First-principles data

[r²SCAN] Mo9Ge (space group I4_1/a): net moment = 0.0 μB per atom
[r²SCAN] CuAsO3 (space group C2/m): net moment = 0.0 μB per atom
[r²SCAN] SrGe4 (space group R-3m): net moment = 0.0 μB per atom
[r2SCAN+rVV10] Sn3S5 (space group Pm): net moment = 0.0 μB per atom
[r²SCAN] V5Si3 (space group C2/m) (remark: the magnetic order is undecided): net moment = 0.0 μB per atom
[PBEsol] Ti3Mn2FeN (space group Fd-3m): net moment = 0.3 μB per atom
[r2SCAN+rVV10] InSbO3 (space group C2/c): net moment = 0.0 μB per atom
[r2SCAN+rVV10] InScSe3 (space group F222): net moment = 0.0 μB per atom
[r²SCAN] Rh2MgCaO5 (space group Pnma): net moment = 0.0 μB per atom
[r²SCAN] NbLa2O4 (space group Cm) (remark: the magnetic order is undecided): net moment = 0.0 μB per atom
[r²SCAN] GaCu3O3 (space group Immm): net moment = 0.0 μB per atom
[r2SCAN+U] MnKO2 (space group Cmcm): net moment = 0.0 μB per atom
[r2SCAN+U+rVV10] CuAgK4SiF12 (space group Immm): net moment = 0.0 μB per atom
[r2SCANh] CsK2NaGe2Si2 (space group Pnma): net moment = 0.0 μB per atom
[r2SCAN+U] Rh2Mn3Li2O10 (space group I4_1) (remark: the magnetic order is undecided): net moment = 0.5 μB per atom
[r²SCAN] Ba2(AsO4)F (space group I-42d): net moment = 0.0 μB per atom